DFT results

According to DFT (LDA), the tetragonal WCoPt₂ (100) surface (space group I4/mmm, no. 139) (film 7.5 angstroms in thickness) (remark: doubtful: it includes the strain energy of another functional's geometry) has a surface energy per unit area of 3.41 J m-2.

According to rigid-ion Morse (force field), a (001)-oriented surface of tetragonal dilithium oxide (Li₂O) (space group P4₂/mnm, no. 136) (film 18.4 angstroms in thickness) has a surface energy per unit area of 1.04 J m-2.

According to optPBE-vdW, the cubic MnFeAl₂ (110) surface (space group Fm3̄m, no. 225) (film 4.1 angstroms in thickness) has a surface energy per unit area of 1.69 J m-2.

At the r2SCAN+D3(BJ)-ATM level, the (100) surface of Hg3ZnTe4 (space group I-42m) (12.8 Å film) (remark: doubtful: it includes the strain energy of another functional's geometry) shows a surface energy per unit area of 0.49 J m-2.

At the TPSS level, the (11-20) surface of Al2BP2As (space group P3m1) (7.4 Å film) (remark: doubtful: it includes the strain energy of another functional's geometry) shows a surface energy per unit area of 0.76 J m-2.

According to r2SCAN+SOC, the tetragonal W₄Ir₅Zn (101) surface (space group P4/mmm, no. 123) (film 11.0 angstroms in thickness) (remark: doubtful: it includes the strain energy of another functional's geometry) has a surface energy per unit area of 3.31 J m-2.

According to DFT-PBEsol, the (11-20) surface of ZrTi2VN4 (space group R-3m) (6.0 Å film) has a surface energy per unit area of 2.65 J m-2.

At the HISS level, the tetragonal Ti₅Ru₄Zn (110) surface (space group P4/mmm, no. 123) (film 8.6 angstroms in thickness) (remark: doubtful: it includes the strain energy of another functional's geometry) shows a surface energy per unit area of 2.89 J m-2.